Simulation summary

When ordered Sc0.75In0.25N [#166] (uniaxial strain ε = +2.4% along [0001]) is calculated with PET-OMat-S (machine-learned potential), the total energy per atom referenced to zero strain is 7.021 meV per atom and the σ (uniaxial, tension positive) is 7.964 GPa.

When Ge5SiN8 [R-3m] (+3% biaxial strain in the (0001) plane) is calculated with WC (remark: doubtful: it includes the strain energy of another functional's geometry), the total energy per atom referenced to zero strain is 29.54 meV per atom.

When ordered Ge0.25Si0.75 [#115] (biaxial ε∥ = +3.6%, (100) plane) is calculated with PBEsol, the total energy per atom referenced to zero strain is 31.04 meV per atom and the ⟨σ∥⟩ (tension positive) is 6.406 GPa.

We ran CHGNet 0.3.0 (machine-learned potential) on FeCaOS [#36] (-1.5% (001) biaxial strain, out-of-plane dimension fixed) (remark: doubtful: it relaxed to a cell whose proportions differ from the given one's by over 8%) and found that its total energy per atom referenced to zero strain is 2.550 meV per atom and its ⟨σ∥⟩ (tension positive) is -1.484 GPa.

When Y3ScCu4 [Im-3m] (-3% biaxial strain in the (001) plane) is calculated with PET-MAD-S 1.6 (machine-learned potential), the total energy per atom referenced to zero strain is 14.60 meV per atom and the ⟨σ∥⟩ (tension positive) is -3.965 GPa.

When Zn5Mg2O7 [#160] (biaxial ε∥ = -0.5%, (10-10) plane) is calculated with rigid-ion Morse (force field), the total energy per atom referenced to zero strain is 0.311 meV per atom and the ⟨σ∥⟩ (tension positive) is -0.846 GPa.

We ran PET-OMAD-S (machine-learned potential) on Nb2Ti3CN4 [#160] (uniaxial strain ∥ [0001]: +2%, transverse dimensions constant) and found that its total energy per atom referenced to zero strain is 5.061 meV per atom and its σ (uniaxial, tension positive) is 8.058 GPa.

When PbVS2 [#194] (biaxial ε∥ = -2%, (11-20) plane) is calculated with PBEsol, the total energy per atom referenced to zero strain is 10.23 meV per atom and the ⟨σ∥⟩ (tension positive) is -4.320 GPa.

When InMo6S8 [#148] (-2.25% (0001) biaxial strain, out-of-plane dimension fixed) is calculated with PBEsol, the total energy per atom referenced to zero strain is 9.864 meV per atom and the ⟨σ∥⟩ (tension positive) is -4.217 GPa.

When GaAl2In3Cu6O12 [#162] (biaxial ε∥ = +2%, (0001) plane) is calculated with PBE, the total energy per atom referenced to zero strain is 5.142 meV per atom.

When pyrite-type ZnSe2 (uniaxial strain ε = -1% along [110]) is calculated with PET-OMat-S (machine-learned potential), the total energy per atom referenced to zero strain is 0.446 meV per atom and the σ (uniaxial, tension positive) is -0.676 GPa.

We ran PBE on SnHfO4 [#65] (biaxial ε∥ = +1%, (001) plane) and found that its total energy per atom referenced to zero strain is 2.406 meV per atom and its ⟨σ∥⟩ (tension positive) is 2.998 GPa.